{"formula": "La2Ni4AgSn3", "sg": "P-4m2", "xc": "r2SCAN", "resistivity–mean free path product along the worst axis [×10⁻¹⁶ Ω m²]": 25.5}